Calculations on Fe1 Mn3 Pt2 [P4/mmm] with PBEsol yield an energy of formation of -0.10 eV per atom. Calculations on C1 Hf4 N1 [I41md] with PBEsol yield an energy of formation of -1.02 eV per atom. With PBEsol, we obtain for Al6 Ni1 Ru5 [Cmmm] an energy of formation of -0.65 eV per atom. Calculations on Al1 Nd1 Zn1 [P-62m] with r²SCAN yield an energy of formation of -0.42 eV per atom. Calculations on C1 N3 Ta2 Zr2 [Imm2] with HSE06 (remark: doubtful: it includes the strain energy of another functional's geometry) yield an energy of formation of -0.98 eV per atom. With SevenNet-0 (machine-learned potential), we obtain for Ag2 Al6 Co1 Ru1 [P3m1] an energy of formation of -0.35 eV per atom. Calculations on Au1 Co9 Sn2 [P-3m1] with PBEsol yield an energy of formation of 0.16 eV per atom. With rev-vdW-DF2, we obtain for Hf1 Pt1 S4 [P-3m1] an energy of formation of -1.10 eV per atom. Calculations on Y5HfN6 [C2/m] with AM05 (remark: doubtful: it includes the strain energy of another functional's geometry) yield an energy of formation of -2.05 eV per atom. With HSE06, we obtain for Mg1 Pb2 Se4 Zn1 [Pm] an energy of formation of -0.77 eV per atom. With LDA, we obtain for CuSbSe [Pmn21] (remark: doubtful: it includes the strain energy of another functional's geometry) an energy of formation of -0.09 eV per atom. With PET-OMat-S (machine-learned potential), we obtain for Fe2 Ga5 In1 Ti8 [I4/mmm] an energy of formation of -0.37 eV per atom. With SevenNet-l3i5 (machine-learned potential), we obtain for Mg2HgZn2Se5 [R3m] an energy of formation of -0.81 eV per atom. With r²SCAN, we obtain for Ag1 F6 Pt1 [P-31c] an energy of formation of -1.44 eV per atom. With HSE06, we obtain for Fr2 Li1 Na1 Te2 [P-4m2] an energy of formation of -1.10 eV per atom. Calculations on O2 Rb5 Rh1 S1 [P4/mmm] with SevenNet-l3i5+D3(BJ) (machine-learned potential) yield an energy of formation of -0.93 eV per atom. Calculations on B4 Ta3 V1 [Pmm2] with MACE-MPA-0 (machine-learned potential) yield an energy of formation of -0.81 eV per atom. With PET-OMat-S (machine-learned potential), we obtain for Ge5 Sn1 Te6 [P2/m] an energy of formation of -0.11 eV per atom. With HSE06, we obtain for Al3 Au1 Hf3 Rh2 [P-62m] (remark: doubtful: it includes the strain energy of another functional's geometry) an energy of formation of -0.90 eV per atom. With PBEsol, we obtain for Pt2 Se1 Te1 [P4/mmm] an energy of formation of -0.08 eV per atom. Calculations on Mo1 Te8 Ti2 V1 [Pmm2] with r2SCAN+rVV10 yield an energy of formation of -0.51 eV per atom. With HSE06, we obtain for PtCo2GeSi2 [Amm2] an energy of formation of -0.14 eV per atom. Calculations on Hf1 N2 V1 W2 [Amm2] with PBEsol yield an energy of formation of -0.65 eV per atom. Calculations on Bi1 Cd1 P1 Sr2 [P4/mmm] with PET-MAD-S 1.6 (machine-learned potential) yield an energy of formation of -0.78 eV per atom.